Simulation summary

ZrW2VSi4 in Pm; DFT-PBEsol; average V-site bond length (7 nearest neighbors) 2.506 angstrom